Computed values

formula & space group & system & theory & remark & isotropic hyperfine coupling constant of ¹⁸¹Ta [MHz] \\
\hline
monoclinic zirconium(IV) oxide & P2₁/c & gallium atom occupying a zirconium lattice site neighboring a tantalum atom occupying a zirconium lattice site (Ga_Zr–Ta_Zr), charge -1, spin 1/2, about C1 symmetry, nucleus: Ta with 7 O at 2.02 to 2.22 Å, part of the defect and with the most spin & hybrid DFT (HSE06) & transition-metal guests' couplings missed their lab check; much of the isotropic part may be the PAW potential's error; the PAW potential made test molecules' isotropic parts too large; the orbital term is left out, and may be large; the isotropic part lacks core polarization; in a test radical the isotropic part was over 25% off the all-electron value & -408 \\
α-aluminum(III) oxide & R-3c & interstitial tantalum atom (Taᵢ), charge +1, spin 1, about S6 symmetry, nucleus: Ta with 6 O at 2.15 Å and 2 Al at 2.30 Å, part of the defect and with the most spin & DD-PBE0 on HSE06 geometries & transition-metal guests' couplings missed their lab check; much of the isotropic part may be the PAW potential's error; the PAW potential made test molecules' isotropic parts too large; the orbital term is left out, and may be large; the isotropic part lacks core polarization & -638 \\